Computed values

At the r2SCAN+rVV10 with HSE06 band edges level, the triclinic CaGe2O5 (100)/monoclinic ScAl3N4 (010) [wurtzite (11-20)] interface shows a band offset VBM(CaGe2O5) − VBM(ScAl3N4) of -2.00 eV and a band offset CBM(CaGe2O5) − CBM(ScAl3N4) of -2.37 eV.